DFT results

The reaction Ti(tfac)* + Htfac(g) → Ti(tfac)2* + H* (on O) (tfac = trifluoroacetylacetonate) at a top Ti atom (originally bonded to 5 O) on (110) face of rutile TiO$_2$ without adsorbates (1.15 nm² cell) was studied in rev-vdW-DF2//r²SCAN+rVV10 (remark: not checked against measurements; a state may be metastable; sensitive to the slab's thickness), where its reaction energy ΔE for taking up the ligand equals -0.35 eV.